Compound; Method; Remark; Result
amorphous Al25.6Y7.6La6.8O60; DFT-r2SCAN; a learned potential made the glass; ε_s 13.0
amorphous Ni64N36; DFT-r2SCAN; a learned potential made the glass; "ρ 6.695 g/cm^3; average coordination number 8.34; mean nearest-neighbour bond distance 2.294 angstrom; per-atom formation energy 0.213 eV per atom"
amorphous Hf15.2Y10.5Ta8.1O66.3; r2SCAN+rVV10; a learned potential made the glass; "ρ 8.012 g/cm^3; Young's modulus 125 GPa; average number of nearest neighbors per cation 6.46; mean nearest-neighbour bond distance 2.152 angstrom; per-atom formation energy -3.61 eV per atom"
amorphous Ta15.3Nb11.3Zr2.3O71.1; r2SCAN with HSE06's shift; a learned potential made the glass; "computed Tauc gap energy E_T 4.30 eV; refractive index at 633 nm 2.127"
amorphous Zr57Hf28La15 oxide; DFT-r2SCAN; a learned potential made the glass; ε_s 22.8
amorphous Si71P15Mg14 oxide; r2SCAN+rVV10; a learned potential made the glass; "ρ 2.424 g/cm^3; Young's modulus 66.4 GPa; average number of nearest neighbors per cation 4.08; mean nearest-neighbour bond distance 1.670 angstrom; per-atom formation energy -2.86 eV per atom"
amorphous germanium-silicon-selenium (38 at.% Ge, 25 at.% Si and 37 at.% Se); r2SCAN+rVV10; a learned potential made the glass; "ρ 4.165 g/cm^3; Young's modulus 46.9 GPa; average coordination number 3.28; mean nearest-neighbour bond distance 2.407 angstrom; per-atom formation energy -0.0739 eV per atom"
amorphous In18.8Zn13.1Sn9O59.2; r2SCAN+rVV10; a learned potential made the glass; "ρ 6.434 g/cm^3; Young's modulus 99.6 GPa; average number of nearest neighbors per cation 5.16; mean nearest-neighbour bond distance 2.089 angstrom; per-atom formation energy -1.71 eV per atom"
amorphous Ta26.3Y3.2O70.5; r2SCAN+rVV10; a learned potential made the glass; "ρ 7.344 g/cm^3; Young's modulus 87.3 GPa; average number of nearest neighbors per cation 5.78; mean nearest-neighbour bond distance 2.006 angstrom; per-atom formation energy -3.11 eV per atom"
amorphous antimony-selenium (46 at.% Sb and 54 at.% Se); r2SCAN+rVV10; a learned potential made the glass; "ρ 5.335 g/cm^3; Young's modulus 19.2 GPa; average coordination number 2.58; per-atom formation energy -0.153 eV per atom"
amorphous Al67Hf18Zr15 oxide; DFT-r2SCAN; a learned potential made the glass; ε_s 11.8
amorphous germanium-tellurium (22 at.% Ge and 78 at.% Te); a learned potential; -; "ρ 5.371 g/cm^3; atom density 28.00 atoms/nm³; average coordination number 2.621"
amorphous Si30.5La3.4O66.1; r2SCAN+rVV10; a learned potential made the glass; "ρ 2.691 g/cm^3; Young's modulus 64.9 GPa; average number of nearest neighbors per cation 4.17; mean nearest-neighbour bond distance 1.735 angstrom; per-atom formation energy -3.04 eV per atom"
amorphous Si17.9Al14.3Ti3.6O64.3; r2SCAN+rVV10; a learned potential made the glass; "ρ 2.728 g/cm^3; Young's modulus 96.5 GPa; average number of nearest neighbors per cation 4.21; mean nearest-neighbour bond distance 1.717 angstrom; per-atom formation energy -3.05 eV per atom"
amorphous SiC0.695 (2.399 g/cc); r2SCAN+rVV10; a learned potential made the glass; "Young's modulus 173 GPa; mean nearest-neighbour bond distance 2.016 angstrom; per-atom formation energy 0.300 eV per atom; p -8.9 GPa"
amorphous Si38Sr2.9O19.5N39.6; r2SCAN+rVV10; a learned potential made the glass; "ρ 3.065 g/cm^3; Young's modulus 184 GPa; average number of nearest neighbors per cation 4.27; mean nearest-neighbour bond distance 1.842 angstrom; per-atom formation energy -1.65 eV per atom"
amorphous germanium-sulfur (28 at.% Ge and 72 at.% S); r2SCAN with HSE06's shift; "a learned potential made the glass; this method failed a lab check: Tauc gap, between like materials"; computed Tauc gap energy E_T 2.28 eV
amorphous Si37.4Sr3.7O19.4N39.4; r2SCAN+rVV10; a learned potential made the glass; "ρ 3.058 g/cm^3; Young's modulus 162 GPa; average number of nearest neighbors per cation 4.30; mean nearest-neighbour bond distance 1.867 angstrom; per-atom formation energy -1.65 eV per atom"
amorphous Hf12.5La9.1Si9.1Ti4.2O65.2; DFT-r2SCAN; a learned potential made the glass; ε_s 16.2
amorphous Ge16.8Zr9.7Ta5.8O67.6; r2SCAN+rVV10; a learned potential made the glass; "ρ 5.170 g/cm^3; Young's modulus 79.4 GPa; average number of nearest neighbors per cation 5.10; mean nearest-neighbour bond distance 1.938 angstrom; per-atom formation energy -2.54 eV per atom"
amorphous iron-boron-phosphorus (64 at.% Fe, 15 at.% B and 21 at.% P); DFT-r2SCAN; a learned potential made the glass; "ρ 6.714 g/cm^3; average coordination number 11.2; mean nearest-neighbour bond distance 2.455 angstrom; per-atom formation energy -0.102 eV per atom"
amorphous Zr45Sr33Al17La5 oxynitride with 38% N; r2SCAN+rVV10; a learned potential made the glass; "ρ 4.698 g/cm^3; Young's modulus 91.4 GPa; average number of nearest neighbors per cation 5.41; mean nearest-neighbour bond distance 2.287 angstrom; per-atom formation energy -2.64 eV per atom"
amorphous Ti17.7W8.1Nb4.2O70.1; r2SCAN with HSE06's shift; a learned potential made the glass; "computed Tauc gap energy E_T 4.03 eV; refractive index at 633 nm 2.196"
amorphous Si21.5Li8.7Zr7.5O62.3; r2SCAN with HSE06's shift; a learned potential made the glass; "computed Tauc gap energy E_T 5.84 eV; refractive index at 633 nm 1.655"
amorphous As23Ge14S40Se23; r2SCAN with HSE06's shift; "a learned potential made the glass; this method failed a lab check: Tauc gap, between like materials"; computed Tauc gap energy E_T 2.22 eV
amorphous germanium-antimony-tellurium-selenium (23 at.% Ge, 8 at.% Sb, 20 at.% Te and 49 at.% Se); r2SCAN+rVV10; a learned potential made the glass; "ρ 4.664 g/cm^3; Young's modulus 16.0 GPa; average coordination number 2.60; mean nearest-neighbour bond distance 2.508 angstrom; per-atom formation energy -0.129 eV per atom"
(Al2O3)0.36(HfO2)0.529(Y2O3)0.11 glass; DFT-r2SCAN; a learned potential made the glass; ε_s 14.2
amorphous germanium-tellurium-selenium (17 at.% Ge, 64 at.% Te and 19 at.% Se); r2SCAN with HSE06's shift; a learned potential made the glass; refractive index at 1550 nm 4.065
amorphous germanium-arsenic-antimony-tellurium (33 at.% Ge, 30 at.% As, 6 at.% Sb and 31 at.% Te); r2SCAN with HSE06's shift; a learned potential made the glass; refractive index at 1550 nm 4.893
amorphous In28.6W5.3Zn3.8O62.4; r2SCAN with HSE06's shift; a learned potential made the glass; "computed Tauc gap energy E_T 2.95 eV; refractive index at 633 nm 2.109"
amorphous Nb17.5Al15.5O67; DFT-r2SCAN; a learned potential made the glass; ε_s 15.3
amorphous SiN:H (47 at.% Si, 18 at.% N and 35 at.% H, 2.247 g/cc); DFT-r2SCAN; a learned potential made the glass; ε_s 9.76